Task: estimate the GGA-PBE result for PdNiGe2 (Pmn21).
Answer: density of states within about 0.2 eV of the Fermi level 0.307 states/eV per atom